First-principles data

Ga5As5H5I2BrCl2 (space group Pmn2_1, no. 31) was studied in r²SCAN with independent particles and HSE06's gap, at 589 nm, where its optical birefringence at λ = 589 nm (provided ħω is below the direct bandgap) equals 0.310 and its refractive index at 589 nm (for photon energies below the direct gap) equals 2.46.

Within r²SCAN+rVV10 with independent particles and HSE06's gap, at 589 nm, Zn4Sn2SeS3Cl8 (space group Pm, no. 6) is found to have an optical birefringence at λ = 589 nm (provided ħω is below the direct bandgap) of 0.140 and a refractive index at 589 nm (for photon energies below the direct gap) of 2.20.

Within r²SCAN+rVV10 with independent particles and HSE06's gap, at 589 nm, ordered MgTe0.5Se0.5 (space group P3m1, no. 156) is found to have an optical birefringence at λ = 589 nm (provided ħω is below the direct bandgap) of 0.039 and a refractive index at 589 nm (for photon energies below the direct gap) of 2.31.

Within r²SCAN with independent particles and HSE06's gap, at 589 nm, alpha-mercury(I) molybdate is found to have an optical birefringence at λ = 589 nm (provided ħω is below the direct bandgap) of 0.637 and a refractive index at 589 nm (for photon energies below the direct gap) of 2.67.

Within r²SCAN+rVV10 with independent particles and HSE06's gap, at 589 nm, MgNb2O4 (space group Pmma, no. 51) is found to have an optical birefringence at λ = 589 nm (provided ħω is below the direct bandgap) of 1.642 and a refractive index at 589 nm (for photon energies below the direct gap) of 3.25.

LaMoO3 (space group Pnma, no. 62) was studied in r²SCAN+U with independent particles and r²SCAN+U's gap, at 589 nm, where its optical birefringence at λ = 589 nm (provided ħω is below the direct bandgap) equals 0.045 and its refractive index at 589 nm (for photon energies below the direct gap) equals 2.39.